Calculated properties

According to r2SCAN+rVV10, the etch step F2(g) → F (near the surface, with no covalent bond to it) + F (on the site's own Si), with none of the surface's bonds parted, where F isn't free, but shares its unpaired electron with O, 2.1 Å away (the first reaction of F2 near the Si-O back bond of (*O)3SiF) on hydroxylated α-cristobalite SiO2(101) surface with a single-silanol density of 4.9 OH/nm² (1.63 nm² supercell) (remark: this method missed its lab check on barriers; a lower path may exist; a spin crossing wasn't calculated; another bond may react more easily) has a ΔE‡ relative to the adsorbed state of 1.23 eV, a transition state energy with respect to the separated reactants of 1.04 eV and an overall activation barrier (maximum energy increase from any state to a subsequent one) of 1.23 eV.
According to ωB97M-V//r2SCAN+rVV10 with a CCSD(T) cluster correction, the etch step (*Si)SiCl3 + HCl(g) → *SiH + SiCl4(g) (HCl breaking the last Si-Si back bond) on Si(111):H with one H per top Si (1.15 nm² supercell) (remark: r2SCAN+rVV10 missed its lab check on barriers) has a ΔE‡ relative to the adsorbed state of 2.47 eV, a transition state energy with respect to the separated reactants of 2.27 eV, a barrier for the reverse step, starting from the adsorbed products of 2.88 eV and an overall barrier including desorption (largest rise from any state to a later one) of 2.47 eV.